DFT results

splitting of Zn(OH)(H2O)2-OZn(OH)(H2O)2 at the Zn-O linkage by aqueous HBr etchant (cluster model for IGZO, ITO and other In, Ga, Zn or Sn oxides), extra explicit H2O: 3, etchant: 1 mol/L, preassociated, pathway: metal binds incoming ligand first; ωB97M-V/SMD//B3LYP-D4 (remark: this method missed its lab check; the metal has fewer neighbors than in many solids, so may react far more easily than its film; the metal may hold too few waters; ωB97M-V's barriers on metals are below measured ones; forms with a further bridge, which can be much lower, were left out); gas-phase electronic part of the Gibbs energy barrier at 25 °C: -1.5 kJ/mol; continuum solvation part of the Gibbs energy barrier at 25 °C: 43.6 kJ/mol; zero-point part of the Gibbs energy barrier at 25 °C: 0.5 kJ/mol; thermal enthalpy part of the Gibbs energy barrier at 25 °C: -3.9 kJ/mol; entropic (-TΔS) part of the Gibbs energy barrier at 25 °C: 6.2 kJ/mol
H3PO4-mediated Mo–O bond scission in the MoO3 model cluster MoO2(OH)-OMoO2OH in water, pathway with the entering group first bound to the metal, at 1 M etchant with 4 more explicit waters; ωB97M-V/SMD//B3LYP-D4 (remark: this method missed its lab check; the metal has fewer neighbors than in many solids, so may react far more easily than its film; the metal may hold too few waters; ωB97M-V's barriers on metals are below measured ones; forms with a further bridge, which can be much lower, were left out); gas-phase electronic part of the Gibbs energy barrier at 25 °C: -12.7 kJ/mol; continuum solvation part of the Gibbs energy barrier at 25 °C: 63.5 kJ/mol; zero-point part of the Gibbs energy barrier at 25 °C: -7.4 kJ/mol; thermal enthalpy part of the Gibbs energy barrier at 25 °C: -1.3 kJ/mol; entropic (-TΔS) part of the Gibbs energy barrier at 25 °C: 2.9 kJ/mol
Si-Ge bond breaking by F⁻(aq) in SiGe modeled as a Si(OH)F2-GeH3 cluster, microsolvated by 3 extra waters, 1 mol/L etchant, associative route; ωB97M-V/SMD//B3LYP-D4 (remark: this method missed its lab check; ωB97M-V's barriers for Ge and SiGe are far above those from measured etch rates); gas-phase electronic part of the Gibbs energy barrier at 25 °C: 35.6 kJ/mol; continuum solvation part of the Gibbs energy barrier at 25 °C: 23.4 kJ/mol; zero-point part of the Gibbs energy barrier at 25 °C: -8.2 kJ/mol; thermal enthalpy part of the Gibbs energy barrier at 25 °C: -0.9 kJ/mol; entropic (-TΔS) part of the Gibbs energy barrier at 25 °C: 0.7 kJ/mol
wet-chemical oxidation of silicon by an aqueous HCl/H2O2 mixture as modeled at the Si-Si bond of the SiH(SiH3)2-SiH3 cluster, concerted oxidation pathway, 3 extra explicit waters, 1 mol L⁻¹ pre-associated etchant; ωB97M-V/SMD//B3LYP-D4 (remark: this method missed its lab check); gas-phase electronic part of the Gibbs energy barrier at 25 °C: 121.6 kJ/mol; continuum solvation part of the Gibbs energy barrier at 25 °C: -33.1 kJ/mol; zero-point part of the Gibbs energy barrier at 25 °C: -1.1 kJ/mol; thermal enthalpy part of the Gibbs energy barrier at 25 °C: -1.1 kJ/mol
Si(SiH3)2F-SiH3 + OH⁻ + N(CH3)4⁺ (aqueous Si–Si cleavage, Si cluster model), microsolvated by 3 additional H2O, c(preassociated etchant) = 1 mol/L, associative path; ωB97M-V/SMD//B3LYP-D4 (remark: this method missed its lab check); gas-phase electronic part of the Gibbs energy barrier at 25 °C: -46.4 kJ/mol; continuum solvation part of the Gibbs energy barrier at 25 °C: 85.1 kJ/mol; zero-point part of the Gibbs energy barrier at 25 °C: -10.7 kJ/mol; thermal enthalpy part of the Gibbs energy barrier at 25 °C: 1.6 kJ/mol; entropic (-TΔS) part of the Gibbs energy barrier at 25 °C: -3.9 kJ/mol
HF-mediated Ta–O bond scission in the Ta2O5 model cluster TaO(OH)2-OTaO(OH)2 in water, pathway with the entering group first bound to the metal, at 1 M etchant with 4 more explicit waters; ωB97M-V/SMD//B3LYP-D4 (remark: this method missed its lab check; the vibrations don't confirm a saddle; the metal has fewer neighbors than in many solids, so may react far more easily than its film; the metal may hold too few waters; ωB97M-V's barriers on metals are below measured ones; forms with a further bridge, which can be much lower, were left out); gas-phase electronic part of the Gibbs energy barrier at 25 °C: 136.5 kJ/mol; continuum solvation part of the Gibbs energy barrier at 25 °C: -71.8 kJ/mol; zero-point part of the Gibbs energy barrier at 25 °C: 0.9 kJ/mol; thermal enthalpy part of the Gibbs energy barrier at 25 °C: -1.9 kJ/mol; entropic (-TΔS) part of the Gibbs energy barrier at 25 °C: 2.6 kJ/mol
the aqueous cleavage of the Si-O bond of Si(CH3)2(OH)-OH (a cluster model of a low-k organosilicate) by acid hydrolysis with H3O⁺, 3 further explicit waters, etchant at 1 mol/L, associative path; ωB97M-V/SMD//B3LYP-D4 (remark: this method missed its lab check; probably too high, as the hydronium must stay beside the bond); gas-phase electronic part of the Gibbs energy barrier at 25 °C: -58.3 kJ/mol; continuum solvation part of the Gibbs energy barrier at 25 °C: 56.3 kJ/mol; zero-point part of the Gibbs energy barrier at 25 °C: 19.7 kJ/mol; thermal enthalpy part of the Gibbs energy barrier at 25 °C: -3.3 kJ/mol; entropic (-TΔS) part of the Gibbs energy barrier at 25 °C: 59.4 kJ/mol
HF-mediated In–O bond scission in the In2O3 model cluster In(OH)2(H2O)-OIn(OH)2(H2O) in water, pathway with the entering group first bound to the metal, at 1 M etchant with 3 more explicit waters; ωB97M-V/SMD//B3LYP-D4 (remark: this method missed its lab check; the metal has fewer neighbors than in many solids, so may react far more easily than its film; the metal may hold too few waters; ωB97M-V's barriers on metals are below measured ones; forms with a further bridge, which can be much lower, were left out); gas-phase electronic part of the Gibbs energy barrier at 25 °C: 47.5 kJ/mol; continuum solvation part of the Gibbs energy barrier at 25 °C: -13.1 kJ/mol; zero-point part of the Gibbs energy barrier at 25 °C: 0.7 kJ/mol; thermal enthalpy part of the Gibbs energy barrier at 25 °C: -4.1 kJ/mol; entropic (-TΔS) part of the Gibbs energy barrier at 25 °C: 7.4 kJ/mol
aqueous cleavage of the Si-C bond of Si(OH)F2-CH2SiH3 (a cluster model of SiC or SiCO) by HF with H3O⁺, microsolvated by 3 additional H2O, c(preassociated etchant) = 1 mol/L, associative path; ωB97M-V/SMD//B3LYP-D4 (remark: this method missed its lab check); gas-phase electronic part of the Gibbs energy barrier at 25 °C: 44.1 kJ/mol; continuum solvation part of the Gibbs energy barrier at 25 °C: 33.2 kJ/mol; zero-point part of the Gibbs energy barrier at 25 °C: 11.6 kJ/mol; thermal enthalpy part of the Gibbs energy barrier at 25 °C: -0.3 kJ/mol; entropic (-TΔS) part of the Gibbs energy barrier at 25 °C: 55.7 kJ/mol
neutral aqueous hydrolysis of SiF3–OSi(OH)3 (a cluster mimicking SiO2) at the Si–O bond, extra explicit H2O: 6, medium: pure water, mechanism: associative; ωB97M-V/SMD//B3LYP-D4 (remark: this method missed its lab check); gas-phase electronic part of the Gibbs energy barrier at 25 °C: 73.1 kJ/mol; continuum solvation part of the Gibbs energy barrier at 25 °C: -34.0 kJ/mol; zero-point part of the Gibbs energy barrier at 25 °C: -9.4 kJ/mol; thermal enthalpy part of the Gibbs energy barrier at 25 °C: 0.9 kJ/mol; entropic (-TΔS) part of the Gibbs energy barrier at 25 °C: -2.3 kJ/mol
SiH2F-SiH3 + HF2⁻ + NH4⁺ (aqueous Si–Si cleavage, Si cluster model), microsolvated by 3 additional H2O, c(preassociated etchant) = 1 mol/L, associative path; ωB97M-V/SMD//B3LYP-D4 (remark: this method missed its lab check); gas-phase electronic part of the Gibbs energy barrier at 25 °C: 83.3 kJ/mol; continuum solvation part of the Gibbs energy barrier at 25 °C: -56.2 kJ/mol; zero-point part of the Gibbs energy barrier at 25 °C: 2.6 kJ/mol; thermal enthalpy part of the Gibbs energy barrier at 25 °C: 2.2 kJ/mol; entropic (-TΔS) part of the Gibbs energy barrier at 25 °C: 40.8 kJ/mol
Si-N cleavage reaction in the SiN_x wet etch by aqueous HF (model cluster Si(NH2)3-NH2), microsolvated by 6 extra waters, 1 mol/L etchant, associative route; ωB97M-V/SMD//B3LYP-D4 (remark: this method missed its lab check; ωB97M-V's Si-N barriers are far below those from measured etch rates); gas-phase electronic part of the Gibbs energy barrier at 25 °C: 60.7 kJ/mol; continuum solvation part of the Gibbs energy barrier at 25 °C: -40.6 kJ/mol; zero-point part of the Gibbs energy barrier at 25 °C: 2.3 kJ/mol; thermal enthalpy part of the Gibbs energy barrier at 25 °C: -2.9 kJ/mol; entropic (-TΔS) part of the Gibbs energy barrier at 25 °C: 5.5 kJ/mol
Ge-Ge bond of GeH2(OH)-GeH3, a cluster model of Ge, cleaved in water by acid hydrolysis with H3O⁺, with 3 extra water molecules treated explicitly, 1 mol L⁻¹ etchant, direct pathway involving no adduct; ωB97M-V/SMD//B3LYP-D4 (remark: this method missed its lab check; probably too high, as the hydronium must stay beside the bond; ωB97M-V's barriers for Ge and SiGe are far above those from measured etch rates); gas-phase electronic part of the Gibbs energy barrier at 25 °C: 224.8 kJ/mol; continuum solvation part of the Gibbs energy barrier at 25 °C: -94.8 kJ/mol; zero-point part of the Gibbs energy barrier at 25 °C: -2.0 kJ/mol; thermal enthalpy part of the Gibbs energy barrier at 25 °C: -2.7 kJ/mol; entropic (-TΔS) part of the Gibbs energy barrier at 25 °C: 55.4 kJ/mol
HO2⁻-mediated Ge–Ge bond oxidation of the Ge model cluster Ge(OH)F2–GeH3 in water, 3 additional explicit water molecules, 1 M etchant, stepwise oxidation; ωB97M-V/SMD//B3LYP-D4 (remark: this method missed its lab check; B3LYP-D4 and ωB97M-V disagree, so the saddle may be misplaced; probably too high, as this functional overestimates saddles with a long O-O bond; ωB97M-V's barriers for Ge and SiGe are far above those from measured etch rates); gas-phase electronic part of the Gibbs energy barrier at 25 °C: 104.0 kJ/mol; continuum solvation part of the Gibbs energy barrier at 25 °C: -4.5 kJ/mol; zero-point part of the Gibbs energy barrier at 25 °C: -8.5 kJ/mol; thermal enthalpy part of the Gibbs energy barrier at 25 °C: 0.7 kJ/mol; entropic (-TΔS) part of the Gibbs energy barrier at 25 °C: -2.6 kJ/mol
the aqueous cleavage of the Ge-O bond of Ge(OH)3-OSiH3 (a cluster model of SiGe's oxide) by acid hydrolysis with H3O⁺, 6 further explicit waters, etchant at 1 mol/L, associative path; ωB97M-V/SMD//B3LYP-D4 (remark: this method missed its lab check; probably too high, as the hydronium must stay beside the bond); gas-phase electronic part of the Gibbs energy barrier at 25 °C: -57.3 kJ/mol; continuum solvation part of the Gibbs energy barrier at 25 °C: 39.5 kJ/mol; zero-point part of the Gibbs energy barrier at 25 °C: 3.4 kJ/mol; thermal enthalpy part of the Gibbs energy barrier at 25 °C: -3.8 kJ/mol; entropic (-TΔS) part of the Gibbs energy barrier at 25 °C: 65.3 kJ/mol